Computed values

| Formula | Space group | System | Method | Remark | Result |
|---|---|---|---|---|---|
| Yb2MnSe4 | Fd-3m | neutral Mn-on-Yb antisite, 28-atom cell | r2SCAN | 4f moments left out | N(E) within ~0.4 eV of EF 0.315 states/eV per atom; spin polarization near EF 7.16 %; net spin magnetic moment per cell 19.88 Bohr magnetons; largest local spin magnetic moment μ_spin 4.334 Bohr magnetons |
| VSi2 | I4/mmm | germanium substitutional on silicon (Ge_Si), 1 out of 18 | r²SCAN+SOC | - | ΔE_sub 0.64 eV |
| Hf5NbFe4 | P4/mmm | - | PBEsol | doubtful | N(E) within ~0.2 eV of EF 0.542 states/eV per atom |
| Ca4Zn3In | I4/mmm | neutral Ca vacancy, 32-atom cell, from the pure elements | LDA | doubtful: it includes the strain energy of another functional's geometry | formation energy E_f 2.14 eV |
| cubic TiC | - | rhenium substitutional on titanium (ReTi), 1 out of 16 | PBEsol | doubtful | ΔE_sub 1.93 eV |
| Pb4SnSSe4(100) | I4/m | thickness t = 19.1 Å | revTPSS | doubtful: it includes the strain energy of another functional's geometry | surface formation energy 0.32 J/m2 |
| PdNi4(001) | C2/m | thickness t = 5.3 Å | SevenNet-l3i5 (machine-learned potential) | - | surface formation energy 2.49 J/m2 |
| V2RhC | P63/mmc | - | HSE06 | - | N(E) within ~0.4 eV of EF 0.543 states/eV per atom |
| Rh3Co4 | R-3m | - | GAM | - | N(E) within ~0.2 eV of EF 1.150 states/eV per atom; spin polarization near EF -65.44 %; largest local spin magnetic moment μ_spin 2.056 Bohr magnetons |
| Ge6TeS5 | Cm | - | rev-vdW-DF2 | - | formation enthalpy -0.37 eV per atom |
| YSeO3F | P21/c | gallium substitutional on selenium (GaSe), 1 out of 4 | r2SCAN | - | ΔE_sub 0.56 eV |
| ordered CdS0.25Se0.75 | Pm | neutral selenium-on-sulfur antisite defect (SeS) (site 1 of 2), 32-atom host supercell, chemical potentials taken from the elemental phases | PBEsol | - | formation energy E_f 0.14 eV |
| WMo4Si3(101) | I4/mcm | thickness t = 8.7 Å | r²SCAN+SOC | - | N(E) within ~0.2 eV of EF 0.751 states/eV per atom |
| Li3YAs2 | C2/m | antimony substitutional on arsenic (SbAs), 1 out of 8 | WC | - | calculated E_gap (HOMO-LUMO) 0.053 eV |
| Co4Pd2PtMn2 | C2/m | - | PBEsol | - | density ρ 11.03 g/cm^3; average nearest-neighbor distance 2.505 angstrom; a-axis lattice constant 11.16 angstrom; b 3.649 angstrom; c-axis lattice parameter 5.885 angstrom; β (conventional cell) 108.7 degrees |
| ordered In0.6Al0.4As | C2/m | neutral indium-on-aluminum antisite defect (InAl), 30-atom simulation cell | GAM | - | N(E) within ~0.4 eV of EF 0.474 states/eV per atom |